| Compound | System | Theory | Remark | ¹¹⁵In NQCC (C_Q) [MHz] | η (EFG) |
|---|---|---|---|---|---|
| amorphous In-Ga-Zn oxide (In:Ga:Zn = 5:1:6) | In atom (bonded to 6 O; 3.46 Å from the defect) at interstitial H (charge -1; as H on metal; nearest metals In at 1.9 Å, In at 1.9 Å, In at 2.8 Å, Zn at 3.0 Å and Zn at 3.2 Å) | r²SCAN | such values missed their lab check, which had only other elements; a learned potential made the glass; usually not the lowest form at this charge | 319 | 0.36 |